1. Pb₂TiTaO₆ [P4/mmm], ε_[100] = +1%, uniaxial: GGA-PBE average DOS within approximately ±0.2 eV of the Fermi level 0.296 states/eV per atom, DOS spin polarization near EF 7.97 %, energy difference ΔE with respect to the unstrained lattice 1.024 meV per atom, σ (uniaxial, tension positive) 2.431 GPa
2. RuAg [P4/mmm], with the lattice vectors of RuIr: PW91 average DOS within approximately ±0.2 eV of the Fermi level 1.520 states/eV per atom, ⟨vF⟩ 3.261 10⁵ m/s
3. Ta₂TiC₃ [P3̄m1]: WC average DOS within approximately ±0.2 eV of the Fermi level 0.322 states/eV per atom
4. Ag3In [P-3m1], +2.4% biaxial strain in the (0001) plane, other dimensions held: DFT-LDA average DOS within approximately ±0.2 eV of the Fermi level 0.288 states/eV per atom, energy difference ΔE with respect to the unstrained lattice 15.04 meV per atom, ⟨σ∥⟩ (tension positive) 5.133 GPa
5. Mg2HgZnO4 [P4mm]: DFT-LDA (remark: doubtful) average DOS within approximately ±0.2 eV of the Fermi level 0.038 states/eV per atom
6. FeCoPt₂ [Fm3̄m]: r²SCAN (remark: not the ground state) average DOS within approximately ±0.2 eV of the Fermi level 0.665 states/eV per atom, ⟨vF⟩ 4.386 10⁵ m/s, DOS spin polarization near EF -63.95 %, maximum atom-resolved spin moment 3.279 Bohr magnetons
7. Fe6PtCo [P4/mmm], -1.5% biaxial strain in the (110) plane: GGA-PBE average DOS within approximately ±0.2 eV of the Fermi level 0.541 states/eV per atom, DOS spin polarization near EF -37.05 %, maximum atom-resolved spin moment 2.805 Bohr magnetons
8. PdCoOS [R3m], ε_[0001] = -2.4%, uniaxial: AM05 (remark: doubtful) average DOS within approximately ±0.2 eV of the Fermi level 0.363 states/eV per atom
9. Mg₄Ag₃Au [Im3̄m]: rSCAN (remark: doubtful) average DOS within approximately ±0.2 eV of the Fermi level 0.283 states/eV per atom
10. FeB-type HfSi [Pnma], -1.2% biaxial strain parallel to (100): GGA-PBEsol average DOS within approximately ±0.2 eV of the Fermi level 0.222 states/eV per atom, energy difference ΔE with respect to the unstrained lattice 4.765 meV per atom, ⟨σ∥⟩ (tension positive) -3.648 GPa
11. Ru4PtNi3 [P4/mmm], on the lattice of Fe4PtNi3: GGA-PBE average DOS within approximately ±0.2 eV of the Fermi level 1.260 states/eV per atom
12. SnGe₅ [P3m1], at p = 1.5 GPa: TPSS average DOS within approximately ±0.2 eV of the Fermi level 0.049 states/eV per atom
13. PtB [Pnma], on the lattice of CoB: TPSS average DOS within approximately ±0.2 eV of the Fermi level 0.214 states/eV per atom
14. L11 NiCu, ε_[11̄00] = -0.8%, uniaxial: GGA-PBEsol (remark: doubtful) average DOS within approximately ±0.2 eV of the Fermi level 0.846 states/eV per atom
15. Mo₂Ru₂CN₃ [P3m1]: DFT-LDA average DOS within approximately ±0.2 eV of the Fermi level 0.829 states/eV per atom
16. La2FeAlO6 [P4/mmm]: GGA-PBE average DOS within approximately ±0.2 eV of the Fermi level 0.268 states/eV per atom, DOS spin polarization near EF -56.72 %
17. Ni₃Cu₄ [I4/mmm]: LDA (VWN) average DOS within approximately ±0.2 eV of the Fermi level 0.910 states/eV per atom, DOS spin polarization near EF -37.89 %, maximum atom-resolved spin moment 0.379 Bohr magnetons
18. LuGaSn [Imma], at p = 4.5 GPa: PBEsol+D3(BJ) average DOS within approximately ±0.2 eV of the Fermi level 0.441 states/eV per atom
19. Cu3Au-type PdCu₃: DFT-LDA average DOS within approximately ±0.2 eV of the Fermi level 0.368 states/eV per atom, ⟨vF⟩ 7.058 10⁵ m/s
20. B2 RuGa [Pm-3m]: r²SCAN average DOS within approximately ±0.2 eV of the Fermi level 0.855 states/eV per atom, ⟨vF⟩ 4.970 10⁵ m/s
21. TiNi₂Au [Fm3̄m]: r²SCAN average DOS within approximately ±0.2 eV of the Fermi level 0.943 states/eV per atom, ⟨vF⟩ 3.391 10⁵ m/s
22. Ti₂NbTa₂C₅ [R3m], [0001] axis strained by -2.25%, remaining dimensions unchanged: r²SCAN average DOS within approximately ±0.2 eV of the Fermi level 0.304 states/eV per atom, energy difference ΔE with respect to the unstrained lattice 9.980 meV per atom, σ (uniaxial, tension positive) -13.09 GPa
23. Cr₃MnSi₄ [R3], biaxially strained by +1.6% in the (0001) plane, cell otherwise fixed: DFT-LDA average DOS within approximately ±0.2 eV of the Fermi level 1.105 states/eV per atom, DOS spin polarization near EF 6.27 %, energy difference ΔE with respect to the unstrained lattice 8.944 meV per atom, ⟨σ∥⟩ (tension positive) 8.095 GPa
24. Sr2MnAlO6 [P4/mmm], on the lattice of Sr2MnFeO6: GGA-PBEsol average DOS within approximately ±0.2 eV of the Fermi level 0.571 states/eV per atom, DOS spin polarization near EF 61.66 %, maximum atom-resolved spin moment 2.134 Bohr magnetons
25. ZrTi₃Si₄ [Pm]: vdW-DF-cx average DOS within approximately ±0.2 eV of the Fermi level 0.302 states/eV per atom
26. NbWAs₂P₂ [Cm], ε_[001] = +1.5%, uniaxial: GGA-PBEsol average DOS within approximately ±0.2 eV of the Fermi level 0.425 states/eV per atom, energy difference ΔE with respect to the unstrained lattice 2.377 meV per atom, σ (uniaxial, tension positive) 3.273 GPa
27. Ag₆InSi [P4/mmm], +0.5% biaxial strain parallel to (001): GGA-PBEsol average DOS within approximately ±0.2 eV of the Fermi level 0.284 states/eV per atom, energy difference ΔE with respect to the unstrained lattice 0.018 meV per atom, ⟨σ∥⟩ (tension positive) 0.452 GPa
28. PbVGe₂ [R3m], with the lattice vectors of PbSiGe₂: GGA-PBE average DOS within approximately ±0.2 eV of the Fermi level 0.800 states/eV per atom, ⟨vF⟩ 3.128 10⁵ m/s, DOS spin polarization near EF 26.32 %, maximum atom-resolved spin moment 2.438 Bohr magnetons
29. SnGe [P6̄m2], +3% biaxial strain parallel to (112̄0): DFT-LDA average DOS within approximately ±0.2 eV of the Fermi level 0.090 states/eV per atom
30. Zr3CN [R3c], +2% biaxial strain in the (10-10) plane, other dimensions held: GGA-PBE average DOS within approximately ±0.2 eV of the Fermi level 0.785 states/eV per atom, energy difference ΔE with respect to the unstrained lattice 15.01 meV per atom, ⟨σ∥⟩ (tension positive) 7.737 GPa
31. RuCoNiSi₆ [P3m1], at p = 10 GPa: GGA-PBE average DOS within approximately ±0.2 eV of the Fermi level 0.334 states/eV per atom
32. Ni₂AuSn [F4̄3m]: GGA-PBE average DOS within approximately ±0.2 eV of the Fermi level 0.634 states/eV per atom, ⟨vF⟩ 5.731 10⁵ m/s